Simulation summary

[DD-r²SCANH] LiPbBr3 (space group P21/m), Cu substituting for Pb, 1 in 6 (remark: doubtful): calculated width of the largest electronic gap close to EF = 3.329 eV
[optPBE-vdW] LaPdSb2, (100) film, about 9 Å thick: density of states within about 0.2 eV of the Fermi energy = 0.714 states/eV per atom
[HSE06 hybrid DFT] caesium magnesium bromide (CsMgBr₃) (space group P6₃/mmc), (101̄0) surface, 13.1 Å film: ionization energy = 6.56 eV
[DFT (PBEsol)] intermetallic Ag₃Cu₇ (space group P4mm): V/N = 13.0 Å3/atom
[DFT (PBEsol)] TaWMo4Al2 (space group R-3m), (11-20) surface, 11.1 Å film (remark: doubtful): density of states within about 0.2 eV of the Fermi energy = 0.959 states/eV per atom
[HISS] Co3NiSi2 (space group Pmn21), Ir substituting for Co (site 2 of 3), 1 in 12 (remark: doubtful: the cells may be in different spin or electronic states, so their differences needn't come from the stated change): density of states within about 0.4 eV of the Fermi energy = 0.198 states/eV per atom, spin polarization P close to the Fermi level = 4.48 %, total magnetic moment per cell = 14.18 μB, highest spin magnetic moment among all atomic sites = 1.692 μB
[PBEsol0] perovskite lanthanum yttriate: calculated width of the largest electronic gap close to EF = 7.037 eV, calculated HOMO-LUMO gap = 7.037 eV
[sX-LDA] potassium iododichloride (KICl₂) (space group C2/c), (001) surface, 4.3 Å film (remark: doubtful: it includes the strain energy of another functional's geometry): γ_surf = 0.10 J/m^2
[HSE06 hybrid DFT] intermetallic CuZn₈ (space group I4/mmm), (100) surface, 8.0 Å film (remark: doubtful: it includes the strain energy of another functional's geometry): γ_surf = 0.81 J/m^2
[DFT (PBEsol)] intermetallic SrRhZnIn (space group R3m), (112̄0) surface, 4.4 Å film: density of states within about 0.2 eV of the Fermi energy = 0.664 states/eV per atom
[HSE06 hybrid DFT] Hf2PtS3Se3, neutral S vacancy (site 1 of 3) in a sheet, 27-atom cell: calculated width of the largest electronic gap close to EF = 0.770 eV, calculated HOMO-LUMO gap = 0.770 eV
[r2SCAN meta-GGA] Mg2YAu (space group F-43m), neutral Mg-on-Y antisite, 32-atom cell: density of states within about 0.4 eV of the Fermi energy = 0.470 states/eV per atom
[vdW-DF2] Ba2HgO3 (space group C2/c) (remark: doubtful: it includes the strain energy of another functional's geometry): formation enthalpy = -2.04 eV per atom
[PBE0-1/3] lead cadmium tin selenide (Pb₂CdSnSe₄) (space group P2/m), Sn_{Cd}⁰ defect, 32-atom cell: calculated width of the largest electronic gap close to EF = 0.752 eV, calculated HOMO-LUMO gap = 0.752 eV
[DFT (PBEsol)] CsRbTeF6 (space group P3), neutral F interstitial, 27-atom cell, from the pure elements: ΔEf = -0.96 eV
[HSE06 hybrid DFT] intermetallic VPdNi₄ (space group F4̄3m), Va_{V}⁰ defect, 24-atom cell, from the pure elements (remark: doubtful: it includes the strain energy of another functional's geometry): ΔEf = 3.33 eV